Within r2SCAN+rVV10, RbNiPuSe3 (space group P21/m) is found to have a modulus of the nickel nuclear quadrupole coupling e²Qq/h of 17.4 MHz and a highest Ni NQR frequency of 8.71 MHz. Sr2Ir3O8 (space group C2/m, No. 12) was studied in DFT (r2SCAN), where its second-order elastic constant C44 equals 43.9 GPa, its second-order elastic constant C55 equals 51.0 GPa, its second-order elastic constant C66 equals 17.5 GPa, its second-order elastic constant C15 equals -7.8 GPa, its second-order elastic constant C25 equals -6.1 GPa and its second-order elastic constant C35 equals -13.8 GPa. CrAlGe (space group Fdd2) was studied in DFT (r2SCAN), where its occupation n_3d per Cr atom equals 5.2, its centroid of the occupied Cr 3d PDOS (E_F = 0) equals -2.17 eV, its occupation n_3p per Al atom equals 2.1, its centroid of the occupied Al 3p PDOS (E_F = 0) equals -4.72 eV, its occupation n_4s per Ge atom equals 1.3 and its centroid of the occupied Ge 4s PDOS (E_F = 0) equals -8.85 eV. IrSbSe (space group P2_1/c, No. 14) was studied in DFT (r2SCAN), where its ΔH_f equals -0.53 eV/atom. YNbFe2 (space group P4/mmm, No. 123) was studied in DFT (r2SCAN), where its occupation n_4d per Y atom equals 2.3, its centroid of the occupied Y 4d PDOS (E_F = 0) equals -1.77 eV, its occupation n_4d per Nb atom equals 4.5, its centroid of the occupied Nb 4d PDOS (E_F = 0) equals -2.43 eV, its occupation n_3d per Fe atom equals 6.7 and its centroid of the occupied Fe 3d PDOS (E_F = 0) equals -2.61 eV. Sc4CSe3 (space group I4/mmm, No. 139) was studied in DFT (r2SCAN), where its unscreened plasma frequency equals 3.74 eV, its root-mean-square Fermi velocity equals 4.67 ×10⁵ m/s, its resistivity–mean free path product (ρλ) equals 17.7 ×10⁻¹⁶ Ω m², its plasma frequency along the direction where it is lowest equals 2.76 eV, its maximum plasma frequency equals 4.14 eV and its electrical resistivity times electron mean free path (ρ·λ) for transport along the best axis equals 15.1 ×10⁻¹⁶ Ω m². Sr2CaSn5 (space group Cmcm, No. 63) was studied in DFT (r2SCAN), where its interband part of Im ε(ω) at a photon energy of 3 eV equals 13 and its interband part of Im ε(ω) at a photon energy of 5 eV equals 6.1. ordered Cs1.5Na1.5Bi (space group P3m1, No. 156) was studied in r2SCAN+rVV10, where its E_above_hull equals 43 meV/atom, its cohesive energy equals 1.83 eV/atom, its crystallographic density D_x equals 4.17 g/cc and its spin-orbit-corrected formation energy per atom equals -0.475 eV/atom.